{"compound": "orthorhombic perovskite potassium metaniobate", "system": "biaxially strained by -0.75% in the (100) plane", "method": "revPBE", "remark": "doubtful: it includes the strain energy of another functional's geometry", "energy relative to the unstrained cell [meV/atom]": 8.612}
{"compound": "Nb2O5", "space_group": "Pmmn", "system": "-2% biaxial strain in the (010) plane", "method": "PET-OMat-S (machine-learned potential)", "energy relative to the unstrained cell [meV/atom]": 7.634, "mean in-plane stress, positive in tension [GPa]": -4.358}
{"compound": "TiMoN2", "space_group": "#174", "system": "uniaxial [11-20] strain of +2%", "method": "DFT-PBE", "energy relative to the unstrained cell [meV/atom]": 4.268, "uniaxial stress, positive in tension [GPa]": 6.790}
{"compound": "In2GaAlN4", "space_group": "#82", "system": "(001) plane strained biaxially by +3%, remaining dimensions unchanged", "method": "DFT-PBEsol", "energy relative to the unstrained cell [meV/atom]": 24.05, "mean in-plane stress, positive in tension [GPa]": 9.486}
{"compound": "HfZrTi2Se8", "space_group": "C222", "system": "-1.5% biaxial strain in the (010) plane", "method": "GFN1-xTB (tight binding)", "energy relative to the unstrained cell [meV/atom]": 5.400, "mean in-plane stress, positive in tension [GPa]": -2.272}
{"compound": "In4Se3S", "system": "2D sheet, in-plane εxx = εyy = +0.8%", "method": "DFT-r2SCAN", "energy relative to the unstrained cell [meV/atom]": 0.985, "mean in-plane stress, positive in tension [N/m]": 0.605}
{"compound": "HfZrTi2O8", "space_group": "#82", "system": "biaxially strained by -2.4% in the (001) plane", "method": "MACE-MPA-0 (machine-learned potential)", "energy relative to the unstrained cell [meV/atom]": 17.55, "mean in-plane stress, positive in tension [GPa]": -10.82}
{"compound": "ScV2N2Br", "space_group": "#187", "system": "uniaxial [1-100] strain of +4.5%", "method": "PET-OMat-S (machine-learned potential)", "energy relative to the unstrained cell [meV/atom]": 17.26, "uniaxial stress, positive in tension [GPa]": 8.617}
{"compound": "InAlO3", "space_group": "R3c", "system": "+1% biaxial strain in the (11-20) plane, other dimensions held", "method": "DFT-PBEsol", "energy relative to the unstrained cell [meV/atom]": 2.221, "mean in-plane stress, positive in tension [GPa]": 3.894}
{"compound": "Ag2TaNbO6", "space_group": "#146", "system": "biaxially strained by -1% in the (0001) plane", "method": "MACE-MPA-0 (machine-learned potential)", "energy relative to the unstrained cell [meV/atom]": 1.876, "mean in-plane stress, positive in tension [GPa]": -2.428}
{"compound": "NaAg2Br2I", "space_group": "P3m1", "system": "+1% biaxial strain in the (11-20) plane", "method": "DFT-PBEsol", "energy relative to the unstrained cell [meV/atom]": 0.555, "mean in-plane stress, positive in tension [GPa]": 0.384}
{"compound": "Ru2CoNi", "space_group": "R-3m", "system": "-2.4% biaxial strain in the (11-20) plane", "method": "MACE-MPA-0 (machine-learned potential)", "energy relative to the unstrained cell [meV/atom]": 21.72, "mean in-plane stress, positive in tension [GPa]": -11.96}